Q: What does r2SCAN meta-GGA give for Li2PdGe (space group F-43m, no. 216)?
A: The density is 5.86 g/cm³, the energy above competing phases is -23 meV/atom, the cohesive energy is 3.33 eV/atom and the states at Fermi level is 0.33 per eV per atom.

Task: estimate the r2SCAN+U result for Li4V3O8 (space group R-3m).
Answer: calculated band gap 1.05 eV

Q: What does HSE06 hybrid DFT give for Zn3BeSe4 (space group P-43m, no. 215)?
A: The calculated least direct gap is 2.93 eV, the density is 5.03 g/cm³ and the energy above competing phases is 21 meV/atom.

Q: What does r2SCAN meta-GGA give for KCo2Se2 (space group I4/mmm, no. 139)?
A: The density is 5.39 g/cm³ and the cohesive energy is 3.53 eV/atom.